Computed values

Task: estimate the HSE06 result for Al on Si's site next to Te on Si's site in diamond cubic Si in Fd-3m (charge 0, spin 1/2, about C3v symmetry, nucleus: Si with 4 Si at 2.36 Å, 4.26 Å from the atom with the most spin, mean of 3 alike) (remark: the cell is far too small for this state; rough, as it's sensitive to the k-mesh; the isotropic part lacks core polarization).
Answer: weakest principal silicon-29 hyperfine coupling -13.1 MHz, middle principal silicon-29 HFC value by magnitude -13.3 MHz and ²⁹Si A-tensor eigenvalue of greatest magnitude -13.4 MHz